r2SCAN+rVV10 run on H2O2 adsorbed on bare Ni(111), coverage 1.20 per nm², reacted: split into 2 × OH (on Ni), 1 O-O bond opened (remark: this method missed its lab check; other products may be lower) finished: reactive adsorption energy from the gas (negative if exothermic) = -4.93 eV
vdW-DF2 run on Cp2Mg on the clean Ti(0001) surface, coverage 0.84 per nm², reacted: split into MgC10H6 (on Ti) and 4 × H (on Ti), 4 C-H bonds opened (remark: the same calculation in r2SCAN+rVV10 missed its lab check; other products may be lower) finished: reactive adsorption energy from the gas (negative if exothermic) = -6.07 eV
HSE06-D3//r2SCAN+rVV10 run on Cl₂ on the clean rutile SnO₂(110) surface, coverage 0.78 per nm², reacted: split into Cl (on O) and Cl (on Sn), 1 Cl-Cl bond opened (remark: not checked against measurements; depends on the slab's thickness; other products may be lower) finished: reactive adsorption energy from the gas (negative if exothermic) = -1.45 eV
rev-vdW-DF2//r2SCAN+rVV10 run on InMe3 adsorbed on GaN(10-10), with one OH on each top Ga and one H on each top N, coverage 1.01 per nm², reacted: split into InC2H7O (with OH from the surface, on O) and CH3 (on Ga), 1 In-C bond opened (remark: not checked against measurements; other products may be lower) finished: reactive adsorption energy from the gas (negative if exothermic) = -1.13 eV
r2SCAN+rVV10 run on SiH3(NiPr2) adsorbed on bare Pd(111), coverage 0.95 per nm², reacted: split into SiC6H14N (on Pd) and 3 × H (on Pd), 3 Si-H bonds opened (remark: this method missed its lab check; other products may be lower) finished: reactive adsorption energy from the gas (negative if exothermic) = -4.84 eV
HSE06-D3//r2SCAN+rVV10 run on Ta(NMe2)5 adsorbed on bare monoclinic HfO2(001), coverage 0.95 per nm², reacted: split into TaC8H24N4 (on Hf and O) and C2H6N (on Hf), 1 Ta-N bond opened (remark: not checked against measurements; the clean slab may have lower forms; other products may be lower) finished: reactive adsorption energy from the gas (negative if exothermic) = -3.17 eV
RPBE-D3//r2SCAN+rVV10 run on OH adsorbed on α-cristobalite SiO2(101) with 4.9 Cl per nm², coverage 0.61 per nm², reacted: its O on 1 Si, Cl came loose from the slab, and in the surface 1 Si-Cl bond opened (remark: not checked against measurements; other products may be lower) finished: reactive adsorption energy from the gas (negative if exothermic) = -1.22 eV
rev-vdW-DF2//r2SCAN+rVV10 run on ClF3 adsorbed on bare wurtzite ZnO(10-10), coverage 0.75 per nm², reacted: split into F2Cl (on O and Zn) and F (on Zn), 1 Cl-F bond opened (remark: not checked against measurements; other products may be lower) finished: reactive adsorption energy from the gas (negative if exothermic) = -2.68 eV
r2SCAN+rVV10 run on hexafluorobutadiene adsorbed on bare MgO(100), coverage 0.71 per nm², reacted: split into C4F5 (on Mg and O) and F (on Mg), 1 C-F bond opened (remark: not checked against measurements; other products may be lower) finished: reactive adsorption energy from the gas (negative if exothermic) = -2.98 eV
vdW-DF2 run on NO/Al(111), clean surface, coverage 0.91 per nm², reacted: split into N (on Al) and O (on Al), 1 N-O bond opened (remark: the same calculation in r2SCAN+rVV10 missed its lab check; other products may be lower) finished: reactive adsorption energy from the gas (negative if exothermic) = -7.36 eV
r2SCAN+rVV10 run on CF₂ adsorbate on fluorinated anatase TiO₂(001), σ(terminal F) = 4.7 nm⁻², coverage 0.78 per nm², reacted: split into CF (on O and Ti) and F (on Ti), 1 C-F bond opened (remark: not checked against measurements; the real surface's reconstruction is left out; other products may be lower) finished: reactive adsorption energy from the gas (negative if exothermic) = -2.18 eV
RPBE-D3//r2SCAN+rVV10 run on GeCl₄(ads) on bare monoclinic-phase ZrO₂(-111), coverage 0.75 per nm², reacted: split into GeCl3 (on O and Zr) and Cl (on Zr), 1 Ge-Cl bond opened (remark: not checked against measurements; other products may be lower) finished: reactive adsorption energy from the gas (negative if exothermic) = -1.73 eV
rev-vdW-DF2 run on N adatom on Co(0001) with 1 ML of fcc-site H, coverage 1.19 per nm², reacted: NH (with H from the surface, on Co) (remark: not checked against measurements; other products may be lower) finished: reactive adsorption energy from the gas (negative if exothermic) = -5.33 eV
r2SCAN+rVV10 run on Si₂H₆/Cu(100), clean surface, coverage 0.99 per nm², reacted: split into 2 × SiH3 (on Cu), 1 Si-Si bond opened (remark: this method missed its lab check; other products may be lower) finished: reactive adsorption energy from the gas (negative if exothermic) = -2.40 eV
rev-vdW-DF2//r2SCAN+rVV10 run on H₂O₂ on H-terminated Si(110), all top-layer Si dangling bonds capped by H, coverage 0.80 per nm², reacted: split into 2 × OH (on Si), 1 O-O bond opened (remark: not checked against measurements; other products may be lower) finished: reactive adsorption energy from the gas (negative if exothermic) = -4.18 eV
r2SCAN+rVV10 run on SiMe3(NHSiMe3) adsorbed on bare β-Si3N4(0001), coverage 0.67 per nm², reacted: split into Si2C5H16N (on N and Si) and CH3 (on Si), 1 Si-C bond opened (remark: not checked against measurements; the surface is metastable, as it has a lower form; other products may be lower) finished: reactive adsorption energy from the gas (negative if exothermic) = -5.46 eV